Calculated properties

LaBiSb₄ (#11)
functional: DFT-r2SCAN
compression modulus: 41 GPa

GdMoC₂ (#62)
functional: DFT-r2SCAN
compression modulus: 199 GPa

HfCrSi (#62)
functional: DFT-PBE
compression modulus: 176 GPa

Hf₃Os₃Si₂As (#174)
functional: DFT-r2SCAN
compression modulus: 233 GPa